## Si(100)-(2×1), with one H on each dimer atom, reaction Si-H* + HfI4 → Si-I* + HfHI3, 1.18 nm² cell, gas at 10 Pa
transition-state theory on r2SCAN+rVV10 results
remark: this method missed its lab check on sticking probabilities
base-10 logarithm of the per-site net rate in s⁻¹ at 150 °C, assuming no competing reactions: -8.9
base-10 logarithm of the per-site net rate in s⁻¹ at 250 °C, assuming no competing reactions: -7.5
base-10 logarithm of the per-site net rate in s⁻¹ at 350 °C, assuming no competing reactions: -6.6
base-10 logarithm of the per-site net rate in s⁻¹ at 450 °C, assuming no competing reactions: -5.8

## Pt (Fm-3m), γ-line for a rigid shift of 1/6[11-2] on the (111) plane, 2% biaxial compressive strain in the plane
RPBE on r2SCAN geometries results
remark: not checked against measurements
GSFE at full slip (normal relaxation only): 207 mJ/m²

## amorphous Si3N4 with 4.3 NH2 and 4.3 NH per nm², reaction C5H9O2* + H* → tBuCOOH at a full inhibitor layer of pivalic acid (bound by tBuCOOH + NH2* → C5H9O2* + NH3; 3.4 per nm²), 1.16 nm² cell
transition-state theory on optB88-vdW//r2SCAN+rVV10 results
remark: r2SCAN+rVV10 missed its lab check on layers' densities and losses; its edge-sharing tetrahedra may be unusually reactive; one patch of a glass that a learned potential made; the slab has a lower form
E<sub>A</sub> (Arrhenius) for volatile product desorption at 250 °C: 2.21 eV
lg(k<sub>des</sub>/s⁻¹) for gaseous product desorption, T = 250 °C: -1.8

## Ta(CH<sub>3</sub>OH)(CH<sub>3</sub>O)<sub>2</sub>(NH<sub>2</sub>) adsorbed on the N-terminated (10-11) surface of ε-TaN
rev-vdW-DF2 results
closest Ta(ads)–N(surf) contact: 2.16 angstrom
d<sub>min</sub>(Ta_ads-Ta_surf): 2.75 angstrom
closest O(ads)–Ta(surf) contact: 2.12 angstrom
closest N(ads)–Ta(surf) contact: 2.28 angstrom
maximum Ta–O bond distance in the adsorbate: 2.16 angstrom
maximum C–O bond distance in the adsorbate: 1.45 angstrom

## gas-phase ion-pair formation e⁻ + MoOCl(NEt2) → MoOCl⁻ + NEt2⁺ (rearranged) + e⁻
B2GP-PLYP-D3(BJ)//ωB97X-D3(BJ) results
remark: not checked against measurements; a ground state's spin is unsure
thermochemical threshold at 0 K: 7.15 eV

## zinc-blende GeSi (F-43m), silver-on-silicon substitution
DFT-HSE06 results
remark: a charge may not be stable
minimum stable charge state: -2 e

## GaSb (F-43m), intrinsic-type stacking fault on the (111) plane
LDA on r2SCAN geometries results
fault energy per unit area: 48.0 mJ/m²

## MoO2Cl2 adsorbed on Si-terminated tetragonal MoSi2(112)
optB88-vdW//rev-vdW-DF2 results
remark: the same calculation in rev-vdW-DF2 missed its lab check on binding energies; some starts fell apart, so it may be short-lived
harmonic Gibbs free energy of adsorption at 10 Pa and 200 °C: -1.59 eV
harmonic Gibbs free energy of adsorption at 10 Pa and 300 °C: -1.31 eV
harmonic Gibbs free energy of adsorption at 10 Pa and 400 °C: -1.02 eV